Simulation summary

crystal	symmetry	case	method	remark	result
B<sub>2</sub>NP	P3m1	(11-20) surface plane, 10.1 Å slab	PBEsol	-	calculated bandgap energy 0.39 eV
L10 FePt	P4/mmm	(110) surface, 9.5 Å film	PBEsol	-	calculated bandgap energy 0.00 eV
Bi<sub>2</sub>ScSbSe<sub>2</sub>Te<sub>4</sub>	Pm	2D slab, 2 ML	HSE06	doubtful	CBM depth below vacuum 4.35 eV
Pt<sub>2</sub>Ni	-	thin (0001)-oriented layer, approximately 13 Å thick, {111} in cubic notation, with palladium replacing the outermost platinum	PBEsol	-	mean nearest-neighbour distance 2.566 Å; thickness d from the bottommost to the topmost atom 10.52 Å; nearest-neighbour distance from a substitution site to the rest of the slab 2.565 Å